| Formula | Space group | Case | Functional | Remark | Result |
|---|---|---|---|---|---|
| vacuum-separated Hf0.5Zr0.5O2 (201) slab containing 8 cation planes and constructed from the antipolar orthorhombic structure (space group Pbca) | - | Miller indices referred to a 10.0 × 5.2 × 5.1 Å cell, alternating Hf and Zr planes, clean surface | r²SCAN+rVV10 | not checked against measurements | average surface M–O_2c bond length 2.05 Å; mean Bader charge q_B of μ_2-O at the surface -1.32 e; average surface M–O_3c bond length 2.13 Å; mean Bader charge q_B of μ_3-O at the surface -1.31 e |
| bcc Mo(110)–hcp Ru(0001)–bcc Mo(110) double-interface system (Ru thickness: 4 atomic layers) | - | layers given from bottom to top, coincidence supercell of 14:15:14 surface cells, strain ≤ 1.8%, close-packed directions rotated by 11° then 11° from one crystal to the next | PBEsol + Landauer transport | the same calculation in r2SCAN missed its lab check on sharp joins of pure metals; an idealized interface | AR 1.31 fΩ m²; average electron reflection coefficient 61.4 %; conductance per area from the Landauer formula 0.4683 ×10¹⁵ S/m² |
| the reaction PtCl2(CO)2(g) + 2/3 Si3H8(g) → PtSi(s) + SiCl2(g) + 2 CO(g) + 8/3 H2(g) | - | - | RPBE//rev-vdW-DF2 | this method missed its lab check, putting depositions too far uphill | ΔE_rxn (electronic) -0.27 eV; reaction free energy at 200 °C with each gas at 1 bar -2.85 eV; reaction free energy at 300 °C with each gas at 1 bar -3.33 eV; reaction free energy at 400 °C with each gas at 1 bar -3.81 eV |
| W_3/O-TiN(111) (full O layer on the next N sites) | - | most stable isomer lying flat on the surface | r²SCAN+rVV10 | an idealized termination | minimum W-W interatomic distance in the cluster 2.31 Å; nearest-neighbor distance to a surface O atom 2.01 Å; overall charge state of the cluster from Bader charge analysis 1.76 e; net spin magnetization of the cluster by Hirshfeld partitioning 0.0 Bohr magnetons; adhesion energy relative to the free cluster frozen in its supported geometry (positive = bound) 5.48 eV |
| In-doped anatase TiO2 with 2 In substituting for Ti and 1 oxygen vacancy per 12 formula units | - | energetically preferred among sampled configurations, mechanically free, P1 structure | GGA-PBEsol | not checked against measurements | lowest zone-center optical phonon frequency of the 35-atom cell without LO-TO splitting 76 1/cm; frequency of the hardest optical Γ mode in the 35-atom cell with no LO-TO correction 869 1/cm |
| Si(111), with one Cl on each top Si atom | - | etch step (*Si)3SiCl + Cl2(g) → (*Si)2SiCl2 + *SiCl (Cl2 breaking the Si-Si back bond), 1.15 nm² cell | RPBE//r²SCAN+rVV10 | not checked against measurements | E_ads before reaction (negative = bound) 0.11 eV |
| 4H-SiC | P63mc | sodium at an interstitial site | HSE | - | nearest-neighbour Na–C distance, charge state +1 2.09 Å |
| gas-phase ligand-exchange reaction MoO2F2 + Zn(C2H5)2 → MoO2(C2H5)F + Zn(C2H5)F | - | - | PW6B95-D3(BJ)//ωB97X-D3(BJ) | not checked against measurements | ΔH of reaction at 298 K -5.0 kJ/mol |
| clean tungsten (110) surface | - | reaction [C2H5S]* + Mo(CO)6 → [C2H5S]Mo(CO)5* + CO at a full inhibitor layer of ethanethiol (bound by EtSH → C2H5S* + ½ H2; 6.1 per nm²), 10 Pa gas pressure, 1.48 nm² cell | transition-state theory on rev-vdW-DF2//r²SCAN+rVV10 | not checked against measurements; from a constrained structure, not a true saddle; the final products' energy is unknown; with estimated vibrations | log10 of the net turnover frequency in s⁻¹ at 150 °C, neglecting competing reactions -55.2; log10 of the net turnover frequency in s⁻¹ at 250 °C, neglecting competing reactions -45.2; log10 of the net turnover frequency in s⁻¹ at 350 °C, neglecting competing reactions -38.3 |
| amorphous Hf2Si2O5N2 | - | reaction Hf-O + HF → Hf-F + H-O of one molecule with one Hf-O bond, at one 2.04 Å bond picked for a low transition state, with the attacked Hf bonded to 2 N and 3 O, and the leaving O to 3 Hf at angles of 100° and 143° to the bond | PBE0-D3(BJ) on r²SCAN+rVV10 geometries | the same calculation in r2SCAN+rVV10 missed its lab check on reaction energies; a learned potential made the glass; the search is unsure in glasses with a metal; the attacked bond doesn't fully break | product-state energy with the free molecule plus empty glass as the zero of energy (negative = more stable) -0.92 eV |
| the gas-phase ion-pair formation e⁻ + CF3CO → CF2CO⁺ + F⁻ + e⁻ | - | parent molecule: trifluoroacetyl radical | CCSD(T)//ωB97X-D3(BJ) | not checked against measurements | thermodynamic energy threshold E_thr at 0 K 9.93 eV |
| gas-phase reaction Zn(iPr)2 → Zn(iPr) + iPr | - | - | PBE0-D3(BJ) | - | interatomic distance from zinc to the carbon atom of the leaving ligand in the reactant 1.955 Å; total WMBO to the leaving ligand 0.52; inverse compliance constant of the breaking bond 205 N/m; Bader charge of the leaving ligand in the reactant -0.39 e; electronic bond dissociation energy without fragment relaxation 290 kJ/mol |
| gas-phase dissociative electron attachment e⁻ + RuCpMe(CO) → RuCpMe⁻ + CO | - | - | B2GP-PLYP-D3(BJ)//ωB97X-D3(BJ) | not checked against measurements; a ground state's spin is unsure; spin-contaminated | thermodynamic energy threshold E_thr at 0 K 1.81 eV |
| O adatom on acetylacetonate-covered Rh(111) (1.3 ligands nm⁻²) | - | 1.57 nm² cell, acac: acetylacetonate | rev-vdW-DF2 | this method missed its lab check on clean surfaces; the clean surface's cell may differ in width | change in E_ads with respect to the pristine surface (positive = less strongly bound) 0.00 eV |
| amorphous In-Ga-Zn oxide (In:Ga:Zn = 1:1:2) | - | O atom (bonded to 2 Ga and 1 Zn; 2.59 Å from the defect) at interstitial H (charge -1; as H on metal; nearest metals Ga at 1.6 Å, Ga at 2.4 Å, In at 2.4 Å, Zn at 2.5 Å and Zn at 3.2 Å) | HSE06 on r²SCAN geometries | such values missed their lab check; a learned potential made the glass; usually not the lowest form at this charge | ¹⁷O quadrupolar coupling constant C_Q 7.05 MHz |
| wurtzite AlN | - | hydrogen at an interstitial site neighboring a native nitrogen interstitial, charge +1, spin 1/2, about C1 symmetry, nucleus: N with 4 Al at 1.85 to 1.90 Å, 2.77 Å from the atom with the most spin | r²SCAN on HSE06 geometries | in a test radical the isotropic part was over 25% off the all-electron value | isotropic part of the nitrogen-14 hyperfine tensor 4.49 MHz; ¹⁴N dipolar HFCC A_dip (A∥ = A_iso + 2A_dip) 1.56 MHz |
| clean copper (111) surface | - | reaction Ta(NMe2)5 → Ta(NMe2)4* + NMe2* (Ta(NMe2)5 = pentakis(dimethylamido)tantalum) at a full inhibitor layer of butanethiol (bound by BuSH → C4H9S* + ½ H2; 6.1 per nm²), surface cell area 1.48 nm² | optB88-vdW//r²SCAN+rVV10 | not checked against measurements; a product has no bond to the surface, and might desorb; a surface atom is drawn up, over an unknown barrier | reaction energy from the separated reactants to the adsorbed products 1.80 eV |
| SiH2Cl2 adsorbed on amorphous SiO2 with 2.1 OSiMe3 and 2.1 OH per nm² | - | coverage 0.69 per nm², intact | ωB97M-V//r²SCAN+rVV10 | not checked against measurements; distant slab atoms move, so it may depend on the cell's size; one small patch, and a learned potential made the glass; the surface is metastable, as it has a lower form | E_ads (negative for stable adsorption) -0.51 eV |
| H2Se adsorbed on bare α-Al2O3(0001) | - | coverage 0.73 per nm², reacted: split into SeH (on Al) and H (on O), 1 Se-H bond opened | RPBE-D3//r²SCAN+rVV10 | not checked against measurements; other products may be lower | energy change on reactive adsorption of the gas-phase molecule (negative if exothermic) -1.65 eV |
| VSi2 | P6222 | 0.2 at% V above stoichiometry | RPBE + dilute-defect thermodynamics | the same calculation in r2SCAN missed its lab check on diffusion in compounds; a lower path may exist | Q_eff (V vacancy, ∥ c, 300 °C), formation plus migration 7.70 eV; E_a = E_f + E_m for diffusion along [001] mediated by Si antisite-vacancy pairs at 300 °C, effective value 12.18 eV |
| amorphous In-Ga-Zn oxide (In:Ga:Zn = 2:3:1) | - | In atom (bonded to 6 O at 2.05 to 2.50 Å), defect-free, quenched sample 1 | r²SCAN with semicore states | such values missed their lab check, which had only other elements; a learned potential made the glass | QCC C_Q for In-115 358 MHz |
| cubic diamond (C) | - | single vacancy, M_tot = 1 μ_B at q = +1, M_tot = 0 μ_B at q = 0 | r²SCAN | the spin is unsure; may be a broken-symmetry spin state; such energies were too low in their lab check | E_em for electron capture at q = +1 (vertical, if radiative) 3.87 eV; vertical photoionization energy for electron emission from charge state 0 4.07 eV; E_em for hole capture at q = 0 (vertical, if radiative) 0.28 eV; vertical excitation energy from the VBM to the defect level, initial charge state +1 0.48 eV |
| zinc blende Al0.75Sc0.25N with Y on 8.33% of the cation sites | - | stress-free, one quasi-random Al32Sc12Y4N48 cell | DFT-LDA | not checked against measurements | a 4.525 Å |
| zinc-blende InP | F-43m | Ti on In's site, charge +1, no free-carrier scattering, 1e20 defects/cm³, 300 K, relaxation-time approximation | HSE06 (partly with r²SCAN force constants) + T-matrix and Boltzmann transport | the same calculation in r2SCAN missed its lab check on dopants that give free carriers; the defect's scattering is probably a little low | phonon frequency at 50% cumulative lattice thermal conductivity 1.2 THz; MFP at the 50% point of the phonon thermal conductivity accumulation function 460 nm |